First-principles data

According to DFT (LDA), WTaN (space group P4/nmm) has a N(E) within ~0.4 eV of EF of 0.265 states/eV per atom.

According to HLE17, a (001)-cut slab of MoTa (slab thickness ca. 11 Å, Miller indices {110} in the underlying cubic lattice, W substitution at the outermost Ta positions) has a WF of 5.0 eV.